Simulation summary

triclinic C₁₆H₈F₆O₆S₂ (#2) (at 1 GPa) was studied in HSE06+D3 (remark: doubtful), where its directionally averaged hole effective mass (harmonic mean) equals 2.604 m₀.
Within LAK, rhombohedral BaSrScSbO₆ (#146) (on the lattice of BaSrScBiO6) (remark: doubtful) is found to have a directionally averaged hole effective mass (harmonic mean) of 1.429 m₀.
Within PBEsol, monoclinic HfAl₂F₈ (#12) (+2% biaxial strain in the (010) plane) is found to have a directionally averaged hole effective mass (harmonic mean) of 1.825 m₀, a total energy per atom referenced to zero strain of 4.346 meV/atom and a mean in-plane normal stress in the tension-positive convention of 2.862 GPa.
Within GLLB-SC, triclinic C₁₆H₄F₆P₂Se₂ (#2) is found to have a directionally averaged hole effective mass (harmonic mean) of 2.767 m₀.
Y2ScNbO7 (Cmcm) was studied in optPBE-vdW, where its directionally averaged hole effective mass (harmonic mean) equals 2.695 m₀.
Within LAK, LiCa2AgCl6 (R3) (at 0.5 GPa) (remark: doubtful) is found to have a directionally averaged hole effective mass (harmonic mean) of 4.036 m₀.
Within PBEsol, dreyerite (BiVO₄) (-1.2% biaxial strain in the (001) plane) is found to have a directionally averaged hole effective mass (harmonic mean) of 0.716 m₀, a total energy per atom referenced to zero strain of 2.895 meV/atom and a mean in-plane normal stress in the tension-positive convention of -2.451 GPa.
Within PBEsol, GaBN2 (R3m) is found to have a directionally averaged hole effective mass (harmonic mean) of 0.582 m₀, a Hill shear modulus of 134.3 GPa, a Young's modulus (Voigt–Reuss–Hill average) of 340.8 GPa, a single-crystal elastic constant C11 of 386.3 GPa and a single-crystal elastic constant C12 of 178.3 GPa.
triclinic KGaBr₆ (#1) was studied in HSEsol (remark: doubtful), where its directionally averaged hole effective mass (harmonic mean) equals 2.733 m₀.
KAlSe2 (I4/mcm) (+1.2% biaxial strain in the (001) plane) was studied in r2SCAN (remark: doubtful), where its directionally averaged hole effective mass (harmonic mean) equals 1.262 m₀.
Mg2Hg2S3Se (R3m) was studied in PBEsol+D3, where its directionally averaged hole effective mass (harmonic mean) equals 0.242 m₀.
Within r²SCAN+D3(BJ), tetragonal BaCuSeF (#129) is found to have a directionally averaged hole effective mass (harmonic mean) of 0.813 m₀.